Relaxed structures from a DFT study of interstitial N at the (101) twin boundary in MnP-type NiSi

They can include metastable forms and reference structures, such as a clean host or a free molecule. Learned potentials proposed many of the starting structures, and made any amorphous part.

A slab (112 Ni and 112 Si atoms), relaxed in r2SCAN with the first 40 atoms held:
224
Lattice="6.6893 7.5588 0 -6.6893 7.5588 0 0 0 38.27" pbc="T T F"
Ni -0.835 4.032 16.086
Ni -0.835 11.591 16.086
Ni 2.51 3.987 16.232
Si -2.513 5.596 16.167
Si 0.843 5.596 16.166
Si 4.176 5.596 16.167
Ni 2.51 11.546 16.232
Si 0.843 13.155 16.166
Ni -5.717 7.916 16.297
Ni -2.641 7.917 16.297
Ni 0.972 7.916 16.297
Ni 4.048 7.916 16.297
Ni -2.233 2.606 17.647
Ni 0.563 2.605 17.648
Ni -2.233 10.165 17.647
Ni 0.563 10.163 17.648
Si -0.835 8.24 17.679
Si 5.854 8.24 17.679
Si -4.179 8.942 17.774
Si 2.51 8.942 17.774
Si -4.178 5.164 18.203
Si 2.511 5.164 18.203
Si -0.835 4.461 18.295
Ni -2.232 6.383 18.331
Ni 0.562 6.382 18.329
Ni 4.457 6.383 18.331
Si -0.835 12.02 18.295
Ni 0.562 13.941 18.329
Ni -2.638 4.144 19.686
Ni 0.971 4.143 19.681
Ni -2.638 11.704 19.686
Ni 0.971 11.702 19.681
Si 0.845 1.825 19.814
Ni -4.18 7.777 19.752
Ni 2.509 7.777 19.752
Si -2.514 9.383 19.81
Si 0.845 9.383 19.814
Si 4.175 9.383 19.81
Ni -0.833 7.823 19.89
Ni 5.856 7.823 19.89
Ni 2.542 3.601 6.445
Ni -0.878 11.16 6.439
Ni -1.026 3.174 6.533
Si 2.185 5.84 6.507
Ni -5.343 7.131 6.527
Ni 0.31 7.12 6.511
Ni 2.679 10.743 6.535
Si -0.509 13.39 6.507
Si -3.922 5.4 6.55
Si -1.113 5.391 6.551
Ni -2.513 7.197 6.564
Si -0.265 1.073 6.727
Si 1.886 8.652 6.699
Ni 4.157 8.609 6.75
Si -4.026 8.936 6.931
Si -0.996 8.937 6.91
Si 0.835 3.177 7.816
Si 0.822 10.742 7.82
Si -2.509 10.761 7.862
Si -2.518 2.922 8.101
Si 4.176 6.557 8.112
Ni 2.583 4.861 8.643
Si -2.509 6.213 8.596
Si 0.706 6.215 8.562
Ni -0.92 12.42 8.646
Si 0.954 13.774 8.571
Ni -5.672 8.52 8.738
Ni 0.623 8.52 8.733
Ni -0.901 4.565 8.794
Ni -2.493 8.54 8.769
Ni 2.567 12.128 8.796
Ni 4.188 8.483 9.199
Ni 0.92 3.221 10.137
Ni 2.407 6.929 10.116
Ni 5.952 6.927 10.129
Ni -2.51 10.821 10.15
Ni 0.746 10.782 10.138
Ni -4.133 6.89 10.168
Ni -0.884 6.886 10.175
Si -0.695 1.62 10.322
Ni -2.513 3.157 10.324
Si -4.123 9.175 10.319
Si -0.894 9.17 10.343
Si 2.358 9.181 10.293
Si 2.526 4.774 10.919
Si -0.857 12.328 10.929
Si -0.824 4.672 11.024
Si 2.496 12.238 11.022
Si 4.181 6.718 11.613
Si -5.824 6.623 11.715
Si -2.506 6.587 11.748
Si 0.803 6.623 11.713
Si 0.874 2.183 12.279
Si 0.8 9.743 12.278
Si 4.183 9.667 12.337
Si -2.508 9.774 12.286
Ni 2.456 8.152 12.442
Ni 0.885 4.431 12.543
Ni 5.905 8.149 12.488
Ni -4.152 8.156 12.452
Ni -0.862 8.156 12.495
Ni -2.519 12.035 12.512
Ni 0.801 11.989 12.545
Ni -2.512 4.388 12.579
Ni -0.819 2.778 13.85
Ni 4.183 6.657 13.93
Ni -4.173 10.392 13.859
Ni -0.845 10.355 13.853
Ni 2.491 10.374 13.854
Ni -5.848 6.64 13.983
Ni -2.503 6.632 13.993
Ni 0.818 6.643 13.981
Si -0.827 5.063 14.108
Si -0.853 12.65 14.111
Si -4.189 5.061 14.171
Si 2.52 5.09 14.171
Si -4.176 8.184 14.678
Si 2.504 8.173 14.67
Si -0.84 8.149 14.804
Si 5.859 8.138 14.796
Si 0.838 2.521 15.41
Si -2.507 10.081 15.409
Si 0.83 10.079 15.408
Si 4.183 10.079 15.397
Si -2.505 6.31 20.572
Si 0.833 6.307 20.57
Si 4.184 6.311 20.572
Si 0.834 13.866 20.57
Si -0.834 4.371 21.178
Si -0.834 11.931 21.178
Si 2.508 4.408 21.302
Si 2.508 11.967 21.302
Si -4.18 8.863 21.81
Si 2.51 8.863 21.81
Si -0.836 1.306 21.867
Si -0.835 8.865 21.867
Ni -2.504 2.869 22.01
Ni 0.832 2.87 22.004
Ni -2.504 10.428 22.009
Ni 0.832 10.429 22.004
Ni -4.183 6.613 22.123
Ni -0.834 6.577 22.128
Ni 2.506 6.613 22.123
Ni -0.834 14.136 22.128
Ni -5.846 8.218 23.443
Ni -2.512 8.216 23.438
Ni 0.844 8.218 23.443
Ni 4.177 8.216 23.439
Ni -0.828 4.377 23.489
Ni 2.505 4.378 23.531
Ni -0.828 11.936 23.489
Ni 2.505 11.936 23.531
Si -2.505 5.95 23.669
Si 0.837 5.966 23.692
Si 4.184 5.95 23.669
Si 0.837 13.525 23.692
Si -2.506 2.861 24.276
Si 0.834 2.861 24.274
Si -2.506 10.419 24.275
Si 0.835 10.42 24.274
Si -0.828 0.939 25.006
Si -4.186 8.503 25.01
Si -0.828 8.497 25.005
Si 2.504 8.504 25.011
Si -4.188 5.414 25.646
Si -0.829 5.406 25.632
Si 2.501 5.414 25.646
Si -0.829 12.965 25.631
Ni -0.836 3.151 25.838
Ni 2.509 3.154 25.843
Ni -5.855 6.988 25.838
Ni -2.508 6.994 25.758
Ni 0.835 6.988 25.838
Ni 4.182 6.994 25.758
Ni -0.836 10.71 25.837
Ni 2.509 10.713 25.844
Ni -2.504 4.74 27.178
Ni 4.185 4.741 27.178
Ni 0.836 4.794 27.214
Ni 0.835 12.353 27.214
Ni -4.193 8.472 27.276
Ni -0.82 8.472 27.275
Ni 2.496 8.473 27.277
Ni 5.869 8.473 27.276
Si 0.837 2.508 27.406
Si -2.508 10.056 27.442
Si 0.837 10.067 27.406
Si 4.181 10.057 27.444
Si -2.506 6.924 27.981
Si 4.184 6.924 27.981
Si -5.852 6.98 28.199
Si 0.838 6.98 28.199
Si -4.162 5.039 28.788
Si -0.852 5.037 28.792
Si 2.528 5.039 28.789
Si -0.853 12.597 28.793
Si -0.847 1.984 29.341
Si -4.17 9.539 29.346
Si -0.848 9.542 29.339
Si 2.518 9.539 29.349
Ni 0.839 3.504 29.449
Ni 0.837 11.063 29.449
Ni -2.51 3.543 29.617
Ni -2.51 11.102 29.617
Ni -3.929 7.231 29.692
Ni -1.084 7.233 29.693
Ni 2.76 7.231 29.693
Ni 5.605 7.233 29.694
Ni -0.41 5.072 30.996
Ni 2.092 5.072 30.994
Si -2.504 5.747 30.986
Si 4.186 5.745 30.986
Ni -0.409 12.63 30.997
Ni 2.093 12.631 30.992
Si -5.85 7.019 31.051
Si 0.837 7.019 31.051
Si -2.503 8.929 31.166
Si 4.187 8.928 31.165
Ni -0.337 1.405 31.416
Ni -4.667 8.958 31.426
Ni -0.336 8.968 31.413
Ni 2.024 8.954 31.429
Si 0.845 3.302 31.797
Si 0.852 10.861 31.797

A slab (1 N, 112 Ni and 112 Si atoms), relaxed in r2SCAN with the first 40 atoms held:
225
Lattice="6.6893 7.5588 0 -6.6893 7.5588 0 0 0 38.27" pbc="T T F"
Ni -0.835 4.032 16.086
Ni -0.835 11.591 16.086
Ni 2.51 3.987 16.232
Si -2.513 5.596 16.167
Si 0.843 5.596 16.166
Si 4.176 5.596 16.167
Ni 2.51 11.546 16.232
Si 0.843 13.155 16.166
Ni -5.717 7.916 16.297
Ni -2.641 7.917 16.297
Ni 0.972 7.916 16.297
Ni 4.048 7.916 16.297
Ni -2.233 2.606 17.647
Ni 0.563 2.605 17.648
Ni -2.233 10.165 17.647
Ni 0.563 10.163 17.648
Si -0.835 8.24 17.679
Si 5.854 8.24 17.679
Si -4.179 8.942 17.774
Si 2.51 8.942 17.774
Si -4.178 5.164 18.203
Si 2.511 5.164 18.203
Si -0.835 4.461 18.295
Ni -2.232 6.383 18.331
Ni 0.562 6.382 18.329
Ni 4.457 6.383 18.331
Si -0.835 12.02 18.295
Ni 0.562 13.941 18.329
Ni -2.638 4.144 19.686
Ni 0.971 4.143 19.681
Ni -2.638 11.704 19.686
Ni 0.971 11.702 19.681
Si 0.845 1.825 19.814
Ni -4.18 7.777 19.752
Ni 2.509 7.777 19.752
Si -2.514 9.383 19.81
Si 0.845 9.383 19.814
Si 4.175 9.383 19.81
Ni -0.833 7.823 19.89
Ni 5.856 7.823 19.89
N -4.161 7.445 5.906
Si -3.924 5.756 6.375
Ni -0.829 3.414 6.477
Ni 2.502 3.407 6.487
Si 2.453 5.618 6.532
Ni -6.002 7.265 6.548
Ni -2.206 7.297 6.531
Ni -0.807 11.113 6.485
Ni 2.491 11.126 6.46
Si -0.674 5.664 6.556
Ni 0.95 7.287 6.565
Ni 3.928 7.304 6.577
Si -1.023 13.362 6.569
Si -0.93 1.194 7.102
Si -4.113 8.786 7.063
Si -0.71 8.897 7.069
Si 2.446 8.958 7.071
Si -2.482 10.718 7.848
Si 0.828 3.096 7.86
Si -2.523 3.175 7.871
Si 0.841 10.775 7.902
Si -2.416 6.277 8.525
Si 0.856 6.273 8.569
Si 4.116 6.279 8.567
Si 0.781 13.824 8.554
Ni -4.166 4.801 8.704
Ni -0.796 4.679 8.754
Ni 2.492 4.677 8.759
Ni -5.835 8.516 8.775
Ni -2.47 8.544 8.76
Ni 0.854 8.566 8.806
Ni 4.127 8.556 8.788
Ni -0.887 12.298 8.759
Ni -4.162 6.923 10.117
Ni -2.506 3.216 10.169
Ni 0.845 3.176 10.167
Ni -0.809 6.921 10.166
Ni 2.494 6.924 10.173
Ni 5.821 6.919 10.162
Ni -2.519 10.75 10.164
Ni 0.836 10.8 10.185
Si -0.845 1.61 10.297
Si -4.168 9.169 10.293
Si -0.828 9.185 10.324
Si 2.501 9.202 10.334
Si -4.169 4.731 10.956
Si -0.822 4.704 10.99
Si 2.503 4.71 10.993
Si -0.852 12.27 10.995
Si -5.855 6.647 11.681
Si -2.495 6.638 11.695
Si 0.837 6.622 11.733
Si 4.169 6.63 11.726
Si 0.834 2.163 12.274
Si -2.503 9.73 12.281
Si 0.835 9.748 12.292
Si 4.187 9.737 12.281
Ni -4.175 8.148 12.434
Ni -2.513 4.434 12.542
Ni -0.826 8.158 12.492
Ni 2.505 8.165 12.456
Ni 5.846 8.152 12.486
Ni 0.851 12.003 12.538
Ni 0.843 4.417 12.562
Ni -2.518 11.982 12.561
Ni -0.834 2.785 13.846
Ni -0.84 10.349 13.85
Ni -4.183 10.378 13.85
Ni 2.513 10.386 13.856
Ni -5.855 6.642 13.963
Ni -2.503 6.643 13.97
Ni 0.83 6.646 13.992
Ni 4.183 6.645 13.989
Si -0.84 5.076 14.112
Si -0.832 12.638 14.11
Si -4.179 5.076 14.17
Si 2.507 5.072 14.175
Si -4.18 8.177 14.668
Si 2.51 8.188 14.68
Si -0.838 8.148 14.801
Si 5.857 8.143 14.795
Si 0.835 2.52 15.405
Si -2.51 10.08 15.405
Si 0.833 10.084 15.405
Si 4.187 10.081 15.405
Si -2.505 6.311 20.572
Si 0.833 6.308 20.57
Si 4.185 6.311 20.572
Si 0.834 13.866 20.57
Si -0.834 4.372 21.178
Si -0.834 11.931 21.178
Si 2.508 4.409 21.302
Si 2.508 11.967 21.302
Si -4.18 8.863 21.81
Si 2.51 8.863 21.81
Si -0.835 1.306 21.867
Si -0.835 8.865 21.867
Ni -2.504 2.869 22.009
Ni 0.832 2.871 22.004
Ni -2.504 10.428 22.009
Ni 0.832 10.429 22.004
Ni -4.183 6.613 22.123
Ni -0.834 6.577 22.129
Ni 2.506 6.613 22.123
Ni -0.834 14.136 22.129
Ni -5.846 8.218 23.443
Ni -2.513 8.217 23.439
Ni 0.844 8.218 23.443
Ni 4.177 8.217 23.439
Ni -0.828 4.377 23.49
Ni 2.505 4.378 23.531
Ni -0.828 11.936 23.49
Ni 2.505 11.937 23.531
Si -2.505 5.951 23.669
Si 0.837 5.966 23.692
Si 4.184 5.951 23.669
Si 0.837 13.525 23.692
Si -2.506 2.861 24.275
Si 0.834 2.861 24.274
Si -2.506 10.42 24.275
Si 0.835 10.42 24.274
Si -0.828 0.939 25.005
Si -4.186 8.504 25.011
Si -0.828 8.498 25.005
Si 2.504 8.504 25.011
Si -4.188 5.414 25.646
Si -0.829 5.406 25.632
Si 2.501 5.414 25.646
Si -0.829 12.965 25.632
Ni -0.837 3.151 25.838
Ni 2.509 3.155 25.844
Ni -5.855 6.988 25.838
Ni -2.508 6.995 25.758
Ni 0.834 6.988 25.838
Ni 4.182 6.995 25.758
Ni -0.837 10.71 25.838
Ni 2.509 10.713 25.844
Ni -2.505 4.741 27.178
Ni 4.184 4.741 27.177
Ni 0.837 4.795 27.214
Ni 0.837 12.354 27.214
Ni -4.193 8.473 27.277
Ni -0.821 8.473 27.276
Ni 2.496 8.473 27.277
Ni 5.869 8.473 27.275
Si 0.837 2.508 27.406
Si -2.508 10.057 27.444
Si 0.837 10.067 27.406
Si 4.181 10.057 27.443
Si -2.506 6.924 27.981
Si 4.183 6.924 27.981
Si -5.852 6.981 28.199
Si 0.837 6.981 28.199
Si -4.161 5.039 28.79
Si -0.852 5.039 28.791
Si 2.528 5.039 28.79
Si -0.852 12.597 28.791
Si -0.847 1.983 29.34
Si -4.171 9.54 29.349
Si -0.847 9.542 29.341
Si 2.519 9.54 29.348
Ni 0.837 3.505 29.449
Ni 0.837 11.064 29.449
Ni -2.508 3.544 29.617
Ni -2.508 11.102 29.617
Ni -3.929 7.232 29.693
Ni -1.085 7.233 29.694
Ni 2.76 7.232 29.693
Ni 5.604 7.233 29.693
Ni -0.412 5.07 30.995
Ni 2.09 5.073 30.994
Si -2.506 5.747 30.986
Si 4.183 5.747 30.986
Ni -0.412 12.629 30.995
Ni 2.09 12.632 30.994
Si -5.853 7.019 31.051
Si 0.837 7.019 31.051
Si -2.504 8.93 31.166
Si 4.186 8.928 31.165
Ni -0.338 1.406 31.415
Ni -4.667 8.955 31.428
Ni -0.338 8.964 31.416
Ni 2.022 8.956 31.427
Si 0.848 3.301 31.797
Si 0.846 10.86 31.797
